DFT results

Q: What does r2SCAN give for PbGe7 [Pmm2]?
A: The lattice constant a is 4.112 Å, the lattice constant b is 8.263 Å and the lattice constant c is 5.858 Å.

Q: What does HSE06 give for a sheet of HfSSe?
A: The calculated widest gap near the Fermi level is 1.430 eV and the calculated gap between filled and empty levels is 1.430 eV.